Simulation summary

## Cs2AgPBr6 [P4/mmm]
PBEsol results
density of electronic states g(E) within roughly 0.2 eV on either side of the Fermi level: 0.144 states/eV per atom

## PtPd5Si3 [Amm2]
PBEsol results
density of electronic states g(E) within roughly 0.2 eV on either side of the Fermi level: 0.192 states/eV per atom

## Zn2RuPt [P4/mmm], pressure: 2 GPa
vdW-DF-cx results
density of electronic states g(E) within roughly 0.2 eV on either side of the Fermi level: 0.835 states/eV per atom

## Ti2TaAl3 [Pmmm]
LDA results
density of electronic states g(E) within roughly 0.2 eV on either side of the Fermi level: 0.655 states/eV per atom

## Si3C2Ge [Imm2]
rev-vdW-DF2 results
density of electronic states g(E) within roughly 0.2 eV on either side of the Fermi level: 0.129 states/eV per atom

## SrHf7 [Pmm2], (001) plane strained biaxially by +2.25%
MS2 results
density of electronic states g(E) within roughly 0.2 eV on either side of the Fermi level: 0.853 states/eV per atom

## hcp Ta [P63/mmc]
LDA results
density of electronic states g(E) within roughly 0.2 eV on either side of the Fermi level: 1.202 states/eV per atom
Fermi velocity averaged over the Fermi surface: 5.392 10⁵ m/s

## half-Heusler MgAuSn [F-43m], -1.2% uniaxial strain along [110]
PBE+D3+SOC results
density of electronic states g(E) within roughly 0.2 eV on either side of the Fermi level: 0.335 states/eV per atom
Fermi velocity averaged over the Fermi surface: 9.429 10⁵ m/s

## TaPdGe [P4/nmm], constrained to the VPdGe lattice
r²SCAN results
density of electronic states g(E) within roughly 0.2 eV on either side of the Fermi level: 0.544 states/eV per atom

## MgY2GeS6 [P-6m2], at 8 GPa
PBEsol results
density of electronic states g(E) within roughly 0.2 eV on either side of the Fermi level: 0.244 states/eV per atom

## C11b Hf2Cu
PBE results
density of electronic states g(E) within roughly 0.2 eV on either side of the Fermi level: 0.512 states/eV per atom
Fermi velocity averaged over the Fermi surface: 3.840 10⁵ m/s

## Sr2TiRuO6 [P4/mmm], +3.6% biaxial strain in the (100) plane
r²SCAN results
density of electronic states g(E) within roughly 0.2 eV on either side of the Fermi level: 0.144 states/eV per atom
near-EF spin polarization: -62.27 %
maximum site-projected spin moment: 1.435 Bohr magnetons
E_strained − E_unstrained: 34.42 meV per atom
mean in-plane stress σ∥ (positive = tensile): 12.19 GPa

## AuBeSb [P63mc]
PBEsol+D3(BJ) results
density of electronic states g(E) within roughly 0.2 eV on either side of the Fermi level: 0.126 states/eV per atom

## SiSn [P63/mmc]
PBEsol results
density of electronic states g(E) within roughly 0.2 eV on either side of the Fermi level: 0.522 states/eV per atom
Fermi velocity averaged over the Fermi surface: 10.55 10⁵ m/s
E − E(P3m1): 164.1 meV per atom

## D022 NbPd3 [I4/mmm], +2.4% biaxial strain in the (100) plane
r²SCAN results
density of electronic states g(E) within roughly 0.2 eV on either side of the Fermi level: 0.461 states/eV per atom
Fermi velocity averaged over the Fermi surface: 4.718 10⁵ m/s
E_strained − E_unstrained: 11.67 meV per atom
mean in-plane stress σ∥ (positive = tensile): 4.828 GPa

## TiTaWMo [Cmm2], +1.6% biaxial strain in the (010) plane
PW91 results
density of electronic states g(E) within roughly 0.2 eV on either side of the Fermi level: 1.059 states/eV per atom